DFT results

vertical YOI/ZrSeS heterostructure of monolayers by HSE06 with r2SCAN's spin-orbit shift → calculated Eg(ZrSeS) 1.38 eV, calculated Eg(YOI) 4.44 eV
vertical WSeTe/PbI2 heterostructure of monolayers by HSE06 with r2SCAN's spin-orbit shift → calculated Eg(PbI2) 2.54 eV, calculated Eg(WSeTe) 1.49 eV
vertical PtSSe/WTe2 heterostructure of monolayers by HSE06 with r2SCAN's spin-orbit shift → calculated Eg(WTe2) 1.14 eV, calculated Eg(PtSSe) 2.11 eV
HfS3 on MgAl2Se4 by HSE06 with r2SCAN's spin-orbit shift → calculated Eg(MgAl2Se4) 2.10 eV, calculated Eg(HfS3) 1.94 eV